First-principles data

[r2SCAN] ε-Cu15Si4, temperature: 300 K: third-order anharmonic force in classically sampled thermal configurations as a percent of the harmonic force = 20, four-phonon scattering as a percentage of all scattering of heat-carrying phonons = 13, coherences' conductivity κC as a percentage of total lattice thermal conductivity = 36
[r2SCAN] lithium gallosilicate bromide sodalite (Li4Ga3Si3O12Br): largest phonon frequency in the Brillouin zone = 1022 cm-1, centroid of the phonon DOS = 445 cm-1, Debye temperature θD from the average phonon frequency = 853 K, widest phononic band gap = 212 cm-1, phonon zero-point energy EZP = 82.7 meV atom⁻¹, gravimetric heat capacity at constant volume (298 K) = 0.662 J/g·K
[r2SCAN] Hf2Ag in I4/mmm: pressure coefficient of the highest-frequency mode = 1.8 cm-1/GPa, Gruneisen parameter of the highest phonon mode = 1.40, min. Grüneisen γ (modes ≥ 50 cm-1) = 1.0, bulk modulus (K) = 120 GPa
[r²SCAN+SOC] Ca4Cu3Zn2P5 in P63/mmc, electrons (remark: The undoped crystal's own electrons and holes change the coefficient by 10 μV/K or more up to 10¹⁹ per cm³ at 300 K, up to 10²⁰ at 600 K and up to 10²⁰ at 900 K, and the second set's often at heavier doping and lower temperature too. Those values, of which some even have their sign reversed, hang on the gap, and on giving electrons and holes the same relaxation time. r2SCAN usually makes a gap too narrow. HSE06 gives these bands a gap of 0.59 eV): Seebeck coefficient (1e+18 cm⁻³ doping, 300 K) = 80 uV/K, Seebeck coefficient (1e+19 cm⁻³ doping, 300 K) = -142 uV/K, Seebeck coefficient (1e+20 cm⁻³ doping, 300 K) = -181 uV/K, Seebeck coefficient (1e+21 cm⁻³ doping, 300 K) = -62 uV/K
[r2SCAN] Mg5ZnN4 in Pmmn, at 300 K: frequency ω at which the normalized cumulative κL of 100 nm grains reaches 50% = 102 cm-1, frequency ω at which the normalized cumulative κL of 100 nm grains reaches 90% = 352 cm-1
[HSE06+SOC] hexagonal zinc indium sulfide in P-3m1, positive charge carriers (holes): Seebeck coefficient (1e+18 cm⁻³ doping, 300 K) = 674 uV/K, Seebeck coefficient (1e+19 cm⁻³ doping, 300 K) = 475 uV/K, Seebeck coefficient (1e+20 cm⁻³ doping, 300 K) = 276 uV/K, Seebeck coefficient (1e+21 cm⁻³ doping, 300 K) = 75 uV/K
[HSE06+SOC] HgBeS2 in Pna21, electrons: Seebeck coefficient (1e+18 cm⁻³ doping, 600 K) = -414 uV/K, Seebeck coefficient (1e+19 cm⁻³ doping, 600 K) = -224 uV/K, Seebeck coefficient (1e+20 cm⁻³ doping, 600 K) = -79 uV/K
[r2SCAN] trigonal strontium digermanide: dimensionless electron–phonon coupling (EPC) strength λ = 0.15, share of the total EPC constant due to the three lowest-frequency phonon branches = 38 %, superconducting Tc = 0.00 K, Tc (anisotropic) = 0.00 K, electronic heat capacity coefficient renormalised by electron-phonon coupling = 0.77 mJ/(K² mol of formula units), Fermi-level density of states g(EF) summed over spin = 0.09 per eV per atom